Simulation summary

Crystal; Space group; Theory; Calculated bandgap [eV]
TaBiPb2O6; No. 25; HSE06@PBE; 2.31